DFT results

r2SCAN+U run on Ni3Pd2Cl10 (space group C2/m, monoclinic) finished: E_form = -0.9 eV per atom
r2SCAN run on Na2PdCl5 (space group P-1), no spin finished: E_form = -1.3 eV per atom
r2SCAN run on PrMgZn2 (space group Fm-3m, cubic) finished: E_form = -0.4 eV per atom
r2SCAN+rVV10 run on GdFe(NH2)6 (space group R-3) finished: E_form = -0.4 eV per atom